When Ge5SeS4 [C2/m, monoclinic] is calculated with r²SCAN, the avg. Bader vol. (Ge) is 16.8 Å³, the avg. Bader vol. (Se) is 25.5 Å³ and the avg. Bader vol. (S) is 23.2 Å³.

When CaSi2B2O8 [P-1, triclinic] is calculated with HSE, the calculated lowest direct bandgap is 8.40 eV and the calculated energy gap including spin-orbit interaction is 8.03 eV.

When SrAu2Al2 [P4/nmm, tetragonal] is calculated with r²SCAN, the bulk modulus is 82 GPa.

We ran r²SCAN on Ag2Au3Zn3 [Immm] and found that its R at λ = 450 nm is 68 %, its R at λ = 550 nm is 74 %, its R at λ = 633 nm is 81 % and its R at λ = 650 nm is 83 %.

We ran r²SCAN on Mg3Nb6O11 [P-3m1] and found that its first-order pressure coefficient of the electronic gap is -8.1 meV/GPa, its calculated V(dE_g/dV) is 1.60 eV, its calculated logarithmic volume derivative of the minimum direct bandgap is 0.54 eV and its bulk modulus is 197 GPa.

We ran r2SCAN+rVV10 on NaCu2TeCl8 [P-1, triclinic] and found that its Cu magnetic moment is 0.35 μ_B.

We ran r²SCAN on Sr2Au2Ge [C2/m, monoclinic] and found that its elastic shear modulus is 20.3 GPa, its Young's modulus E is 53.4 GPa, its lateral contraction ratio ν is 0.32, its density is 7.78 g/cm3, its bulk modulus is 46.6 GPa and its universal anisotropy is 0.48.

When SrAg2RuCl8 [P-1, triclinic] is calculated with r2SCAN+rVV10 shifted to the HSE06 gap, the n_∞ is 2.46, the ion-clamped dielectric constant is 6.05, the n at 589 nm is 2.01, the long-wavelength birefringence is 0.437, the optical anisotropy Δn (589 nm) is 0.569 and the lowest photon energy with direct absorption coefficient α_dir ≥ 1 μm⁻¹ is 1.20 eV.